{"formula": "wurtzite AlN", "case": "Ti(Al)–Zr(Al) pair, defect charge of -2", "xc": "r²SCAN", "N Bader charge (one atom, 1.6 Å from the defect center) [e]": -2.13, "N Bader charge (one atom, 2.0 Å from the defect center) [e]": -2.35, "q_Bader(Al) averaged over 2 atoms 2.7 Å from the defect center [e]": 2.38, "q_Bader(N) averaged over 2 atoms 2.8 Å from the defect center [e]": -2.31, "q_Bader(Al) averaged over 2 atoms 2.9 Å from the defect center [e]": 2.39, "N Bader charge (one atom, 2.9 Å from the defect center) [e]": -2.30}
{"formula": "bare GaN(10-10)", "case": "surface N atom (bonded to 3 Ga, and to Ti of the adsorbate; 0.1 Å below the adsorbate-free surface's top heavy atom; one of 2 alike) beside intact adsorbed TiCl4, coverage 1.01 per nm²", "xc": "r²SCAN on r²SCAN+rVV10 geometries", "remark": "partly dissociated, with a bond stretched by over 18%", "ground-state partial charge on N from Bader analysis [e]": -1.50, "Bader atomic charge q(N) in the core-hole final state, hole charge counted [e]": -1.31}